First-principles data

When tetragonal HfO2 (uniaxially strained by +4.5% along [001], zero transverse strain) is calculated with HSE, the average nearest-neighbour interatomic distance is 2.038 angstrom, the d_min(O–first shell) is 2.038 angstrom and the distance from oxygen to the furthest atom in its first coordination sphere is 2.038 angstrom.